Calculated properties

Calculations on trigonal ordered Ge0.5SiSn0.5C in P3m1 with GGA-PBE yield a density of electronic states g(E) within roughly 0.2 eV on either side of the Fermi level of 0.168 states/eV per atom.
Calculations on a (001) film of ZrC (about 9 Å thick, with Ta for the outermost Zr) with GGA-PBEsol yield a density of electronic states g(E) within roughly 0.2 eV on either side of the Fermi level of 0.201 states/eV per atom.